Computed values

Heusler MnCo2Ge, Mn-site W, 1 in 8 by PBEsol+DMFT → largest paramagnetic-state d-shell local moment at long times 3.397 μ_B, maximum short-time (τ = 0) d-shell moment 3.577 μ_B
orthorhombic TaMn2B4 (tantalum manganese boride) (Immm), B-site C (3-fold site), 1 in 20 by MACE-MPA-0 (machine-learned potential) → ΔE_sub 1.89 eV